Computed values

When Ca3ScCu4 (space group P4/mmm, tetragonal) is calculated with r2SCAN, the volume per atom is 20.8 Å³ per atom.
We ran r2SCAN+rVV10 on Fe2CoNi2 (space group R-3m, rhombohedral) and found that its DOS within ~0.2 eV of EF is 0.824 states/eV per atom, its DOS spin polarization near EF is -67.31 % and its maximum site-projected spin moment is 2.899 μ_B.
We ran HSE06 on Pb replacing Y in 2H-YCuO2 (space group P6_3/mmc, hexagonal) (1 in 8) and found that its calculated largest gap near EF is 2.959 eV and its calculated energy gap between occupied and unoccupied states is 0.000 eV. In experiments on undoped YCuO2 (phase not stated), the optical gap is 3.5 eV.
When the (100) facet of MnFe2Ni3 (space group C2/m, monoclinic) (3.7 Å film) is calculated with r2SCAN+rVV10, the total magnetic moment per atom is 2.12 μB per atom.
When the (100) facet of YRhAu2 (space group I-4m2, tetragonal) (6.2 Å film) is calculated with r2SCAN, the E_surf is 1.45 J m⁻².
We ran PBEsol+D3(BJ) on K2SBrCl5 (space group I4mm, tetragonal) and found that its E_form is -1.39 eV/atom.
When PdAsO4 (space group I4_1md, tetragonal) is calculated with r2SCAN+D3(BJ)-ATM, the E_form is -0.85 eV/atom.
We ran HSE06 on a neutral Zn-on-Al antisite (next to 6 Al and 6 Zn) in Zn2Al3 (space group P-3m1) (35-atom cell, Al-rich) (remark: doubtful: it includes the strain energy of another functional's geometry) and found that its defect formation enthalpy ΔHf is -0.10 eV.
We ran GAM on P substituting for N (site 2 of 4) in Ti2W5C3N4 (space group P3m1) (8.33% P) and found that its DOS within ~0.4 eV of EF is 0.367 states/eV per atom.
We ran HSE06 on a (100) film of CaVO3 (about 8 Å thick) (remark: doubtful) and found that its calculated band gap is 0.76 eV.
When the neutral In self-interstitial in LaAgIn5 (space group P4/mmm, tetragonal) (28-atom cell) is calculated with r2SCAN, the displacement d_max of the most displaced host atom is 0.232 Å.
When the (101) facet of VW4Si3 (space group I4/mcm, tetragonal) (6.4 Å film) is calculated with HISS (remark: doubtful: it includes the strain energy of another functional's geometry), the E_surf is 2.76 J m⁻².